Simulation summary

A Zn atom (bonded to 4 O; 3.95 Å from the defect) at an O vacancy (charge +2; the missing O was bonded to 2 In and 1 Zn; nearest metals Zn at 2.4 Å, Zn at 2.8 Å, In at 2.9 Å, Ga at 3.9 Å and Zn at 4.0 Å) in amorphous InGaZnO4 of low density (4.75 g/cm³) was studied in r2SCAN (remark: not checked against measurements; a learned potential made the glass; includes a lasting rearrangement of the glass; without the cell's charged background, about 0.2 eV higher per unit of positive charge; with the core hole its sign may differ), where its initial-state contribution to the Zn 1s binding energy shift from the average over Zn atoms in the defect-free film equals 0.31 eV and its change in the atom's initial-state Zn 1s binding energy on introducing the defect equals 0.23 eV.